First-principles data

r²SCAN with HSE06 band edges predicts that interstitial O in HfSnO4 (Cmmm) (in the growth that favours it most) (remark: further charges may be stable) has a midgap formation energy of 3.17 eV.

DFT-HSE06 gives Tm substituting for In in CuInSiS4 (I-4, No. 82) (remark: 4f levels left out) a (2-/0) charge transition level above the VBM of 2.69 eV and a (2-/0) charge transition level below the CBM of 0.03 eV.

r²SCAN with HSE06 band edges gives Se substituting for As in zinc monoarsenide (Pbca, No. 61) (growth conditions giving the lowest defect formation energy) a formation energy E_f of the defect with charge +1 for a Fermi level at the top of the valence band of 0.89 eV, a formation energy E_f of the defect with charge 0 for a Fermi level at the top of the valence band of 1.69 eV and a formation energy E_f of the defect with charge -1 for a Fermi level at the top of the valence band of 2.21 eV.

DFT-r2SCAN gives the cadmium oxide (311) surface (Fm-3m, No. 225) (outermost layer half a plane of O, subsurface Cd) a shift of the outer O atoms toward the vacuum, relative to the slab midplane of -0.14 Å.

r²SCAN+rVV10 gives the Sn2H3CPO3Cl2 (001) surface (P-1, No. 2) (outermost layer Cl, subsurface Sn, from the bulk band edges) an electron affinity (EA) of 3.6 eV.

DFT-r2SCAN predicts that K2VO2F3 (Pnma) has an E above hull of 0.0 meV/atom, an atomization energy per atom of 4.75 eV/atom and a density of 3.10 g cm⁻³.

DFT-r2SCAN predicts that the (110) surface of Sr2Pd2In (C2/c) (ending in half a plane of Sr over Pd) has a directionally averaged tensile surface stress of 0.9 N/m.

DFT-HSE06 predicts that the complex formed by F substituting for O and H in an interstitial position in monoclinic hafnia has an E_b (Fermi level at the host's own trapped hole's level, positive means attraction) of -0.14 eV, an E_b (E_F = E_v + E_g/2, positive means attraction) of -0.14 eV, an E_b (n-type limit, E_F = E_c, positive means attraction) of 0.56 eV and an E_b (neutral pair from neutral constituents, positive means attraction) of 3.29 eV.

DFT-r2SCAN gives the (20-23) surface of ErZnTl (P63/mmc) (ending in Zn over Er) a vacuum work function of 3.8 eV.

DFT-r2SCAN predicts that the (100) surface of antiperovskite Sc3InN (Pm-3m) (ending in ScIn over Sc2N) has a vacuum work function of 3.6 eV.

r²SCAN with HSE06 band edges predicts that a missing O atom in Ba2ZnGe2O7 (P-421m, No. 113) (Wyckoff position 4e (0.36, 0.86, 0.73), at the chemical potential limit most favorable to the defect) (remark: further charges may be stable; From another starting structure this defect rearranged the whole cell, so a lower form exists, its energies are upper limits, and its levels may be wrong) has a midgap formation energy of 0.47 eV.

r²SCAN with HSE06 band edges gives Cr substituting for Ti in TiGeO4 (P21/c, No. 14) an emission FWHM at 300 K for electron capture in charge state 0 of 0.63 eV.